DFT results

MgCdZnO3 [Cm], (001)-plane biaxial strain: +1.5% / DFT (LDA) / energy relative to the unstrained cell 2.479 meV/atom / mean in-plane stress, positive in tension 2.033 GPa
ordered Ge0.25Si0.75 [P3m1], uniaxially strained by +0.8% along [0001] / DFT-PBE / energy relative to the unstrained cell 0.771 meV/atom / uniaxial stress, positive in tension 1.446 GPa
Rh2O3(II)-type Ga2O3, (001)-plane biaxial strain: -1.2% / DFT-PBEsol / energy relative to the unstrained cell 3.857 meV/atom / mean in-plane stress, positive in tension -5.221 GPa
InGaAlAs3 [Imm2], (100)-plane biaxial strain: -1.5% / DFT-PBE / energy relative to the unstrained cell 4.881 meV/atom / mean in-plane stress, positive in tension -1.957 GPa